r²SCAN ΔSCF gives an In atom (neighbours O at 2.06, 2.09, 2.09, 2.09 and 2.28 Å; nearest metal In at 3.25 Å; 2.26 Å from the defect) at an O vacancy (charge +2; the missing O was bonded to 3 In and 1 Zn; nearest metals In at 2.3 Å, In at 2.3 Å, In at 2.6 Å, Zn at 2.7 Å and In at 3.3 Å) in amorphous ternary oxide containing indium and zinc in a mole ratio of 2 to 1 (remark: not checked against measurements; a learned potential made the glass; includes a lasting rearrangement of the glass; without the cell's charged background, about 0.2 eV higher per unit of positive charge) an In 3d XPS binding energy shift vs. the mean over In atoms in the defect-free film of 0.07 eV.